DFT results

Task: estimate the LDA result for a Co_i^0 center in FeCoNi4S8 (I-4m2) (28-atom cell).
Answer: D(E) averaged from about 0.4 eV below to about 0.4 eV above EF 0.547 states/eV per atom

Q: What does r2SCAN+rVV10 give for a Cu_Ni^0 center in CuCoNiS4 (Imma) (28-atom cell)?
A: The D(E) averaged from about 0.4 eV below to about 0.4 eV above EF is 0.419 states/eV per atom.

Task: estimate the PBEsol result for Pb substituting for In (site 3 of 3) in Au2In3Sb (P-4m2) (16.7% Pb).
Answer: D(E) averaged from about 0.4 eV below to about 0.4 eV above EF 0.370 states/eV per atom

Task: estimate the LDA result for TaIr5 (Cmmm).
Answer: D(E) averaged from about 0.4 eV below to about 0.4 eV above EF 0.699 states/eV per atom

Q: What does r2SCAN+SOC give for MgAl2 (Fddd)?
A: The D(E) averaged from about 0.4 eV below to about 0.4 eV above EF is 0.398 states/eV per atom.

Task: estimate the HSE06 result for a Sn_i^0 center in Sr2PdNi3Sn4 (P-4m2) (30-atom cell).
Answer: D(E) averaged from about 0.4 eV below to about 0.4 eV above EF 0.400 states/eV per atom

Task: estimate the PBEsol result for a Ge_Sb center in Pt6CuSb (Fm-3m) (1 in 4).
Answer: D(E) averaged from about 0.4 eV below to about 0.4 eV above EF 0.745 states/eV per atom

Q: What does r2SCAN give for a neutral H interstitial in TaNbMo5P7 (P3m1) (42-atom cell)?
A: The D(E) averaged from about 0.4 eV below to about 0.4 eV above EF is 0.406 states/eV per atom.